Calculated properties

At the r2SCAN level, Mg on Hf's site next to Sn on Hf's site in monoclinic HfO2 [P21/c] (charge -2) shows an avg. Bader charge (2 O sites, 1.4 Å from defect center) of -1.35 e, a Q_O (Bader, single atom at r = 2.4 Å from the defect centre) of -1.31 e, a Q_O (Bader, single atom at r = 2.5 Å from the defect centre) of -1.30 e, an avg. Bader charge (2 O sites, 2.9 Å from defect center) of -1.36 e, an avg. Bader charge (2 O sites, 3.1 Å from defect center) of -1.35 e and an avg. Bader charge (2 O sites, 3.3 Å from defect center) of -1.31 e.